Simulation summary

Calculations on the tetragonal (P42/nmc) phase of HfO$_2$ doped with Al on 6.25% of cation sites, with 1.56% of the O sites vacant for charge compensation (epitaxial constraint: polar phase (001), biaxial strain +1%, orientation of lowest energy for this phase, 1 SQS, Hf$_{30}$Al$_2$O$_{63}$) with DFT-LDA (remark: not checked against measurements; the tetragonal cell is distorted, and is tetragonal only on average) yield an average high-frequency dielectric constant ε$_∞$ of 5.01.
Calculations on polar orthorhombic HfO$_2$ (space group 29) with cation-site Sm at 12.5% and compensating O vacancies on 3.12% of the O sublattice (stress-free, Hf$_{28}$Sm$_4$O$_{62}$ SQS supercell, one configuration) with r²SCAN+rVV10 (remark: not checked against measurements) yield an average high-frequency dielectric constant ε$_∞$ of 4.63.
With HSE06 hybrid DFT, we obtain for the tetragonal P42/nmc phase of HfO$_2$ with Al (6.25% of cation sites) and Ti (3.12% of cation sites), charge-balanced by vacancies on 1.56% of the O sublattice (stress-free, Hf$_{29}$Al$_2$TiO$_{63}$ SQS supercell, one configuration) (remark: not checked against measurements; the tetragonal cell is distorted, and is tetragonal only on average) an average high-frequency dielectric constant ε$_∞$ of 4.35.
With DFT-LDA, we obtain for the tetragonal P42/nmc phase of Hf$_{0.5}$Zr$_{0.5}$O$_2$ with Gd (3.12% of cation sites) and Sc (3.12% of cation sites), charge-balanced by vacancies on 1.56% of the O sublattice (stress-free, Hf$_{15}$Zr$_{15}$GdScO$_{63}$ SQS supercell, one configuration) (remark: not checked against measurements) an average high-frequency dielectric constant ε$_∞$ of 5.36.
With DFT-LDA, we obtain for tetragonal (P42/nmc) ZrO2 with Y on 6.25% of the cation sites and compensating vacancies on 1.56% of the O sites (clamped to the polar phase's (001) plane at -3% biaxial strain, in its own lowest orientation, one quasi-random Zr30Y2O63 cell) (remark: not checked against measurements) an average high-frequency dielectric constant ε$_∞$ of 5.52.
With DFT-LDA, we obtain for HfO$_2$ in the polar orthorhombic Pca2_1 structure with Gd replacing 6.25% and Ti replacing 3.12% of the cations, charge-balanced by vacancies on 1.56% of the O sites (stress-free, Hf$_{29}$Gd$_2$TiO$_{63}$ SQS supercell, one configuration) (remark: not checked against measurements) an average high-frequency dielectric constant ε$_∞$ of 5.16.
With DFT (PBEsol), we obtain for gadolinium- and fluorine-doped tetragonal Hf$_{0.5}$Zr$_{0.5}$O$_2$ (space group P42/nmc) with Gd on 6.25% of the cation sites and F on 3.12% of the anion sites (stress-free, Hf$_{15}$Zr$_{15}$Gd$_2$O$_{62}$F$_2$ SQS supercell, one configuration) (remark: not checked against measurements) an average high-frequency dielectric constant ε$_∞$ of 5.25.
Calculations on tetragonal (P42/nmc) Hf0.5Zr0.5O2 with Mn on 6.25% of the cation sites and compensating vacancies on 3.12% of the O sites (stress-free, one quasi-random Hf15Zr15Mn2O62 cell) with DFT (PBEsol) (remark: not checked against measurements) yield an average high-frequency dielectric constant ε$_∞$ of 5.38.
Calculations on monoclinic Hf$_{0.5}$Zr$_{0.5}$O$_2$, space group P21/c, doped with erbium (6.25% of cation sites) and containing 1.56% compensating oxygen vacancies (stress-free, Hf$_{15}$Zr$_{15}$Er$_2$O$_{63}$ SQS supercell, one configuration) with DFT-LDA (remark: not checked against measurements) yield an average high-frequency dielectric constant ε$_∞$ of 5.05.
Calculations on tetragonal (P42/nmc) ZrO2 with Y on 12.5% of the cation sites and compensating vacancies on 3.12% of the O sites, with the dopants filling adjacent cation planes in turn, normal to the polar phase's a axis (unstrained Zr$_{28}$Y$_4$O$_{62}$ supercell) with DFT (PBEsol) (remark: the tetragonal cell is distorted, and is tetragonal only on average) yield an average high-frequency dielectric constant ε$_∞$ of 5.37.
Calculations on Ce-doped tetragonal Hf$_{0.5}$Zr$_{0.5}$O$_2$ (P42/nmc) with 6.25% of the cation sites substituted (epitaxial constraint: polar phase (001), biaxial strain -2%, orientation of lowest energy for this phase, 1 SQS, Hf$_{15}$Zr$_{15}$Ce$_2$O$_{64}$) with DFT (PBEsol) (remark: not checked against measurements) yield an average high-frequency dielectric constant ε$_∞$ of 5.58.
Calculations on ZrO$_2$ (T phase, P42/nmc symmetry) (epitaxially strained to the (011) plane of the polar phase at +2% biaxial strain, in its own lowest-energy orientation) with DFT (PBEsol) (remark: not checked against measurements) yield an average high-frequency dielectric constant ε$_∞$ of 5.47.
Calculations on the tetragonal (P42/nmc) phase of Hf$_{0.5}$Zr$_{0.5}$O$_2$ doped with Er on 6.25% of cation sites, with 1.56% of the O sites vacant for charge compensation (epitaxial constraint: polar phase (111), biaxial strain +2%, orientation of lowest energy for this phase, 1 SQS, Hf$_{15}$Zr$_{15}$Er$_2$O$_{63}$) with r2SCAN meta-GGA (remark: not checked against measurements; the tetragonal cell is distorted, and is tetragonal only on average) yield an average high-frequency dielectric constant ε$_∞$ of 4.80.
With r²SCAN+rVV10, we obtain for Ba-Nb co-doped m-HfO$_2$ (P21/c), 3.12 cat% Ba and 6.25 cat% Nb (stress-free, Hf$_{29}$Nb$_2$BaO$_{64}$ SQS supercell, one configuration) (remark: not checked against measurements) an average high-frequency dielectric constant ε$_∞$ of 4.72.
Calculations on polar orthorhombic (Pca21) Hf0.5Zr0.5O2 with Lu on 6.25% of the cation sites and Ta on 6.25% of the cation sites (stress-free, one quasi-random Hf14Zr14Lu2Ta2O64 cell) with DFT (PBEsol) (remark: not checked against measurements) yield an average high-frequency dielectric constant ε$_∞$ of 5.35.
With DFT-LDA, we obtain for the tetragonal (P42/nmc) phase of Hf$_{0.5}$Zr$_{0.5}$O$_2$ doped with Ba on 3.12% of cation sites, with 1.56% of the O sites vacant for charge compensation (stress-free, Zr$_{16}$Hf$_{15}$BaO$_{63}$ SQS supercell, one configuration) (remark: not checked against measurements; the tetragonal cell is distorted, and is tetragonal only on average) an average high-frequency dielectric constant ε$_∞$ of 5.36.
With DFT (PBEsol), we obtain for tetragonal (P42/nmc) HfO2 with Ti on 12.5% of the cation sites (clamped to the polar phase's (001) plane at 0% biaxial strain, in its own lowest orientation, one quasi-random Hf28Ti4O64 cell) (remark: not checked against measurements; the tetragonal cell is distorted, and is tetragonal only on average) an average high-frequency dielectric constant ε$_∞$ of 5.32.
With DFT (PBEsol), we obtain for Gd/Ta co-doped tetragonal ZrO$_2$ (P42/nmc) with 12.5% Gd and 12.5% Ta on the cation sites (stress-free, Zr$_{24}$Gd$_4$Ta$_4$O$_{64}$ SQS supercell, one configuration) (remark: not checked against measurements) an average high-frequency dielectric constant ε$_∞$ of 5.50.
Calculations on ZrO$_2$:(Al,V) in the polar Pca2₁ phase, on 9.38% and 9.38% of cation sites respectively (stress-free, Zr$_{26}$Al$_3$V$_3$O$_{64}$ SQS supercell, one configuration) with r2SCAN meta-GGA (remark: not checked against measurements; the polar phase is strongly distorted) yield an average high-frequency dielectric constant ε$_∞$ of 5.10.
Calculations on monoclinic (P21/c) ZrO2 with Al on 12.5% of the cation sites and compensating vacancies on 3.12% of the O sites, with the dopants filling adjacent cation planes in turn, normal to the polar phase's a axis (unstrained Zr$_{28}$Al$_4$O$_{62}$ supercell) with r²SCAN+rVV10 (remark: not checked against measurements) yield an average high-frequency dielectric constant ε$_∞$ of 4.66.
Calculations on monoclinic (P21/c) HfO2 with Sm on 6.25% of the cation sites and compensating vacancies on 1.56% of the O sites (stress-free, one quasi-random Hf30Sm2O63 cell) with HSE06 hybrid DFT (remark: not checked against measurements) yield an average high-frequency dielectric constant ε$_∞$ of 4.21.
With DFT (PBEsol), we obtain for monoclinic ZrO$_2$, space group P21/c, doped with boron (12.5% of cation sites) and containing 3.12% compensating oxygen vacancies (stress-free, Zr$_{28}$B$_4$O$_{62}$ SQS supercell, one configuration) (remark: not checked against measurements) an average high-frequency dielectric constant ε$_∞$ of 4.92.
With DFT (PBEsol), we obtain for polar orthorhombic ZrO$_2$ (space group 29) with cation-site La at 12.5% and compensating O vacancies on 3.12% of the O sublattice (stress-free, Zr$_{28}$La$_4$O$_{62}$ SQS supercell, one configuration) (remark: not checked against measurements; the polar phase is strongly distorted) an average high-frequency dielectric constant ε$_∞$ of 5.39.
With r2SCAN meta-GGA, we obtain for the tetragonal (P42/nmc) phase of ZrO$_2$ doped with In on 6.25% of cation sites, with 1.56% of the O sites vacant for charge compensation (epitaxial constraint: polar phase (001), biaxial strain -2%, orientation of lowest energy for this phase, 1 SQS, Zr$_{30}$In$_2$O$_{63}$) (remark: not checked against measurements) an average high-frequency dielectric constant ε$_∞$ of 5.05.